Calculated properties

formula	case	theory	remark	mean differential reaction energy over the range from zero to this coverage [eV]
Ge(100) 2×1 with both atoms of every dimer bearing one H, and F in place of 0.8 H per nm²	reaction H(surface) + 1/2 F2(g) → F(surface) + 1/2 H2(g), 1.28 nm² cell	HSE06//r²SCAN+rVV10	r2SCAN+rVV10 missed its lab check on metals	-3.11
4H-SiC(000-1), with one H on each top C atom, after replacing 1.0 H per nm² by Cl	reaction H(surface) + HCl(g) → Cl(surface) + H2(g), 0.98 nm² cell	rev-vdW-DF2//r²SCAN+rVV10	r2SCAN+rVV10 missed its lab check on metals; on the hexagonally stacked one of this polytype's two terraces	0.57